Calculated properties

MACE-MPA-0 (machine-learned potential) predicts that Rh2In3 (space group No. 164) has a volume of 19.9 Å^3/atom.